{"compound": "Ca2Sc2O5 (calcium scandium oxide)", "space_group": "Cmcm", "system": "(001)-oriented surface", "method": "r2SCAN+rVV10", "specific surface energy [J m⁻²]": 1.42}
{"compound": "Li2TeO4", "space_group": "P4122", "method": "r2SCAN+rVV10", "energy separation to the next conduction band at the CBM [eV]": 1.20, "minimum splitting between the top two valence bands near the VBM [eV]": 0.00, "effective hole mass mh* along the direction of smallest mass [mₑ]": 6.19, "highest hole effective mass in any crystal direction [mₑ]": 26.95, "splitting between the spin-up and spin-down valence band maxima [eV]": 0.00, "energy separation to the next band at the valence band maximum [eV]": 0.01}
{"compound": "TlTa4Sb11O32", "space_group": "P1", "method": "r2SCAN", "average volume per atom [Å³ per atom]": 13.4}
{"compound": "CuAl2PN4", "space_group": "I-4", "method": "r2SCAN", "bulk modulus B [GPa]": 223}
{"compound": "gallium oxide (Ga2O3)", "space_group": "P-3m1", "method": "HSE06", "computed smallest direct band-gap energy Eg,dir [eV]": 2.37, "lab value": "Ga2O3 (β, C2/m): smallest direct gap = 4.9 eV (ARPES)"}
{"compound": "Ni(HNO3)(NO3)2", "space_group": "Cc", "method": "r2SCAN+U+rVV10", "shear modulus of elasticity [GPa]": 8, "elastic modulus [GPa]": 20}
{"compound": "CsTlF3 (cesium thallium fluoride)", "space_group": "Fm-3m", "method": "r2SCAN+rVV10", "bulk modulus B [GPa]": 40}
{"compound": "LiBiS2", "space_group": "Cmme", "system": "anion: S", "method": "r2SCAN+rVV10", "energy change on hydrolysis to give H2S [eV per H₂O]": -0.04}
{"compound": "BaSr3Ti4O12 (barium strontium titanium oxide)", "space_group": "Im-3m", "method": "r2SCAN+rVV10", "average volume per atom [Å³ per atom]": 12.1}
{"compound": "C51O", "space_group": "R3", "method": "HSE06", "magnetization M [μB/atom]": 0.00}
{"compound": "(001) Ta2SiB2 surface", "space_group": "Pmmn", "method": "r2SCAN", "vacuum work function [eV]": 4.43}
{"compound": "MnTcO5 (manganese technetium oxide)", "space_group": "I-4", "method": "r2SCAN", "Wulff-shape surface energy Σγ_hkl A_hkl/ΣA_hkl [J m⁻²]": 0.27, "fractional area of the dominant set of symmetry-equivalent faces on the Wulff polyhedron [%]": 63, "particle flatness (Wulff model)": 1.19, "Wulff shape elongation": 1, "sphericity of the Wulff shape": 0.91, "nanoparticle formation energy (size 5 nm) [eV atom⁻¹]": -1.609}